| formula | space group | functional | bulk modulus [GPa] |
|---|---|---|---|
| Al2FeRe | P4/nmm | r2SCAN meta-GGA | 171 |
| ordered Sr0.5Ca0.5Co2As2 | Cmmm | r2SCAN meta-GGA | 64 |
| RhRuLiSb | P4/nmm | r2SCAN meta-GGA | 173 |
| AuRbSeS | Pmc21 | r2SCAN+rVV10 | 29 |